Computed values

Crystal, Space group, System, Theory, Remark, Energy of substitution [eV]
chalcopyrite CdSnAs2, -, "Ru_Cd center, substitution level 1/8", r²SCAN, doubtful, 1.22
SC16 GaAs, Pa-3, "P substituting for Ga, 1 in 16", PET-OMAD-S+D3(BJ) (machine-learned potential), -, 1.20
gamma-Ni2SiO4, -, "Ti_Si center, substitution level 1/4", r²SCAN, -, -0.97
BaCa4Pd5, "P4/mmm, #123", "Au_Pd center (13-fold site), substitution level 1/20", r²SCAN+rVV10, doubtful: it includes the strain energy of another functional's geometry, -0.56
IrSnSe, P21/c, "In substituting for Sn, 1 in 12", PET-OMAD-S (machine-learned potential), -, 0.60
CaIrO3, Cmcm, "Se substituting for O (4-fold site), 1 in 18", GGA-PBEsol, -, 4.61
V7Al, R-3m, "Si substituting for Al, 1 in 4", r²SCAN+D3(BJ), doubtful: it includes the strain energy of another functional's geometry, -0.88
In2Al2AsSb3, "Cm, #8", "Ge_As center (next to 3 Al and 1 In), substitution level 1/6", mBEEF, doubtful: it includes the strain energy of another functional's geometry, 1.05
HfZr2TaS8, "C2/m, #12", "Bi_S center (site 3 of 4), substitution level 1/16", SG4, doubtful: it includes the strain energy of another functional's geometry, 2.65
Mn2Fe4PdNi5, "P2/m, #10", "Cr_Mn center, substitution level 1/4", GGA-PBEsol, doubtful, -0.16
CaWO4, "I4_1/a, #88", "Te_Ca center, substitution level 1/8", HSE, doubtful: two programs disagree under PBEsol, 9.23
Ga7P3As3Sb, "R3m, #160", "In_Ga center (site 5 of 7), substitution level 1/21", GGA-PBEsol, doubtful: it relaxed to a cell whose proportions differ from the given one's by over 8%, 0.27
FeZn2Al6, "P31m, #157", "Mg_Zn center, substitution level 1/12", r²SCAN+SOC, doubtful: it includes the strain energy of another functional's geometry, 0.86
Ge3Si3N8, "R3, #146", "In_Ge center, substitution level 1/6", MACE-MPA-0+D3(BJ) (machine-learned potential), -, 2.04
bixbyite In2O3, Ia-3, "Y substituting for In (site 2 of 2), 1 in 16", r²SCAN, -, -4.79
W10GeSi5, "C2, #5", "Ga_Si center (next to 2 Ge and 8 W), substitution level 1/10", r²SCAN, -, 0.41
Mg6LaCu2, "P4/mmm, #123", "Au_Mg center (site 2 of 3), substitution level 1/24", GGA-PBEsol, -, -1.20
RbAgO2, "C2/c, #15", "N_O center, substitution level 1/16", BEEF-vdW, doubtful: it includes the strain energy of another functional's geometry, 3.64
CaY2O4, "Cmcm, #63", "Sr_Y center, substitution level 1/8", r²SCAN+D3(BJ), -, 4.78
L12 TiRh3, -, "Nb_Ti center, substitution level 1/8", MACE-MPA-0 (machine-learned potential), -, 0.31
mitrofanovite Pt3Te4, -, "Re_Pt center (next to 3 Pt and 3 Te), substitution level 1/12", r²SCAN, -, 2.41
Ba4ZnIn2, I4/mmm, "Al substituting for In, 1 in 8", r²SCAN+SOC, doubtful: it includes the strain energy of another functional's geometry, 0.92
In3N2P, "Cmc2_1, #36", "Ga_In center (site 3 of 3), substitution level 1/12", r²SCAN, -, -0.31
TiNiAl5, "R3m, #160", "Zr_Ti center, substitution level 1/4", TM, doubtful: it includes the strain energy of another functional's geometry, 0.35